- cristobalite-like GeSe₂ (space group I4̄2d), P in an interstitial position: DD-RSH-CAM (remark: the guest may have taken a host atom's site) distance between P and its nearest neighbor Se in the +1 charge state 2.23 Å